Computed values

compound; case; functional; remark; result
non-crystalline Ga-Zn oxide of metal composition Ga:Zn = 1:2; "Ga atom (bonded to 4 O; 2.96 Å from the defect) at an O vacancy holding two H (charge 0; as two H on metals; the missing O was bonded to 1 Ga and 3 Zn; nearest metals Zn at 1.6 Å, Ga at 1.9 Å, Zn at 1.9 Å, Zn at 3.0 Å and Zn at 3.2 Å)"; HSE06 on r2SCAN geometries; "such values missed their lab check; a learned potential made the glass"; nuclear quadrupole coupling constant C_Q of ⁷¹Ga 19.2 MHz
gas-phase oxidative addition Rh(hfac)(CO) + NH3 → RhH(hfac)(NH2)(CO); hfac: hexafluoroacetylacetonate; ωB97X-D3(BJ); -; "Hirshfeld charge q_Rh in reactant 1 0.31 e; length of the reacting N–H bond in the second reactant 1.01 angstrom; second-reactant Mayer bond order for the N–H bond that undergoes reaction 1.00; Hirshfeld charge on N in the second reactant -0.33 e"